At the r2SCAN+rVV10 level, a cluster of 5 W atoms on a MoS2 monolayer (lowest-energy 3D or upright configuration) shows a shortest W-W distance within the cluster of 2.32 Å, a shortest distance to a surface S atom of 2.26 Å, a net Bader charge on the cluster of 2.15 e, a net Hirshfeld spin moment on the cluster of 0.0 μB and an adhesion energy against the free cluster frozen in this shape (positive if bound) of 6.88 eV. At the r²SCAN level, interstitial H near the orthorhombic Hf0.5Zr0.5O2(100)/amorphous SiO2 interface (4.0 Å into the orthorhombic Hf0.5Zr0.5O2 from interface 2, bonded to 1 O at charge +1, bonded to 2 Hf + 1 Zr at charge -1) (remark: one site in one model; the same calculation in HSE06 missed its lab check) shows a transition level above valence band of orthorhombic Hf0.5Zr0.5O2 (+1/-1) of 3.16 eV. At the rev-vdW-DF2 with HSE06 band edges level, a Sn_Hf center in baddeleyite-type HfO2 (chemical potentials referenced to the elemental phases) (remark: not checked against measurements) shows a formation energy with Fermi level in mid gap of 6.10 eV and a most stable charge with Fermi level in mid gap of 0.00 e. At the HISS level, the O-site Cl dopant in amorphous InGaZnO (In/Ga/Zn = 2/1/1) (EF = EC, with ½Cl2 and ½O2 as reference states) (remark: a learned potential made the glass; not checked against measurements; some of its traps are shallow in r2SCAN, and may ionise in a larger cell) shows a standard deviation over sites of the formation energy (charge -1) of 0.67 eV.